We ran HSEsol on CaMg7Ga16Te16Se16 (space group No. 5) and found that its calculated band gap in the presence of spin-orbit coupling is 2.24 eV, its crystal density is 4.83 g/cm^3 and its E_hull (compound itself excluded from the hull) is 43 meV/atom.
We ran r2SCAN on Pt3Cu4Zn (space group Immm) and found that its net spin moment is 0.0 μB per atom.
We ran r²SCAN+U on V6O11 (space group P-1) and found that its maximum on-site magnetic moment is 1.40 μ_B, its saturation magnetisation μ_0M_s is 0.54 T and its magnetic energy difference ΔE = E_other − E_FM (lowest-energy other order) is 5 meV per magnetic atom.
We ran r²SCAN+rVV10 on Ca3Bi2O (space group No. 63) and found that its formation energy per atom is -1.7 eV per atom.